First-principles data

crystal	system	theory	remark	result
surface reaction CH3N_ads → CH3_ads + N_ads on single-crystal Co(0001)	-	rev-vdW-DF2	not checked against measurements	reaction energy relative to isolated adsorbed species, without coadsorbate interactions 0.12 eV
SiH3SiH2(ads) → SiH3(ads) + SiH2(ads) on mixed-terminated (Co/Si) CoSi(100)	-	RPBE//rev-vdW-DF2	not checked against measurements	reaction energy relative to isolated adsorbed species, without coadsorbate interactions 0.38 eV
the reaction Rh(CO)* → Rh* + CO* on Si-terminated MnP-type RhSi(011) (axes b < a < c)	-	RPBE//rev-vdW-DF2	this method puts whole depositions too far uphill	reaction energy relative to isolated adsorbed species, without coadsorbate interactions 0.93 eV
Si(100) (2×1) reconstructed surface with every dimer atom capped by one H	reaction Si-H* + SiH3Cl → Si-SiH3* + HCl, surface cell area 1.18 nm²	rev-vdW-DF2//r2SCAN+rVV10	not checked against measurements	ΔE_rxn (separated reactants → adsorbed products) 0.44 eV; overall reaction energy, separated reactants to separated products 0.54 eV; by-product desorption energy 0.10 eV
I atom transfer from adsorbed SiICH2CHCH2 to the Si-terminated CoSi2(111) surface, leaving SiCH2CHCH2*	-	RPBE//rev-vdW-DF2	not checked against measurements	reaction energy relative to isolated adsorbed species, without coadsorbate interactions -0.57 eV
AlH(N(CH3)2)* → AlH* + N(CH3)2* on the Al-terminated Al3Ta(110) surface	-	r2SCAN+rVV10//rev-vdW-DF2	this method puts whole depositions too far uphill	reaction energy relative to isolated adsorbed species, without coadsorbate interactions 0.68 eV
clean tungsten (110) surface	reaction [C3H8N]* + Hf(NMe2)4 → NMe2* + [C3H8N]Hf(NMe2)3* (Hf(NMe2)4 = tetrakis(dimethylamido)hafnium) at a full inhibitor layer of trimethylamine (bound by NMe3 → C3H8N* + ½ H2; 3.4 per nm²), less one molecule per cell,, surface cell area 1.48 nm²	optB88-vdW//r2SCAN+rVV10	not checked against measurements	ΔE_rxn (separated reactants → adsorbed products) -0.08 eV
amorphous Al2O3 surface bearing 7.2 OH groups per nm²	reaction O-H* + Mo(PhEt)2 → O-Mo(PhEt)(PhEt·H)* (Mo(PhEt)2 = bis(ethylbenzene)molybdenum) at a full inhibitor layer of bis(dimethylamino)dimethylsilane (bound by SiMe2(NMe2)2 + H* → SiC4H12N* + C2H7N; 1.8 per nm²), less one molecule per cell,, surface cell area 1.11 nm²	rev-vdW-DF2//r2SCAN+rVV10	not checked against measurements; one patch of a glass that a learned potential made; the slab has a lower form	ΔE_rxn (separated reactants → adsorbed products) -0.14 eV
a-Si3N4 with an areal density of 4.3 per nm² for NH2 and 4.3 per nm² for NH	reaction [C2H3O2]* + WF6 → F* + [C2H3O2]WF5 at a full inhibitor layer of acetic acid (bound by AcOH + NH2* → C2H3O2* + NH3; 4.3 per nm²), less one molecule per cell,, surface cell area 1.16 nm²	rev-vdW-DF2//r2SCAN+rVV10	not checked against measurements; its edge-sharing tetrahedra may be unusually reactive; one patch of a glass that a learned potential made; the slab has a lower form	overall reaction energy, separated reactants to separated products -0.07 eV
ring opening of adsorbed cyclo[C(CH3)(O)CHCHCHCHCH] to CH3C(O)CHCHCHCHCH* on Mo(110)	-	optB88-vdW//rev-vdW-DF2	not checked against measurements	reaction energy relative to isolated adsorbed species, without coadsorbate interactions -0.40 eV
ring opening of adsorbed cyclo[CCCHCHCH] to adsorbed CCHCHCHC on the mixed Al/Ir-terminated IrAl(110) surface	-	optB88-vdW//rev-vdW-DF2	not checked against measurements	reaction energy relative to isolated adsorbed species, without coadsorbate interactions -0.27 eV
CH2N(ads) → HCN(ads) + H(ads) on TiN(100) with mixed N/Ti termination	-	r2SCAN+rVV10//rev-vdW-DF2	not checked against measurements	reaction energy relative to isolated adsorbed species, without coadsorbate interactions 0.81 eV